Computed values

Within MS-PBEl, a nanosheet of Hf1 Pt2 S2 Se4 in No. 12 (number of layers: 2) is found to have a valence band maximum below the vacuum level of 5.55 eV.
Within PBEsol, the (100) surface of potassium palladium hydride KPdH in No. 63 (t_film = 10.9 Å) is found to have a valence band maximum below the vacuum level of 3.00 eV.
Within HSEsol, a substitutional Bi impurity at the Re site (Bi(Re)) in a sheet of F2 O1 Re1 (1 of 8 replaced) is found to have a valence band maximum below the vacuum level of 7.26 eV.
Within BEEF-vdW, the (010) surface of lead cadmium tin telluride PbCdSnTe3 in No. 44 (t_film = 12.6 Å) is found to have a valence band maximum below the vacuum level of 4.44 eV.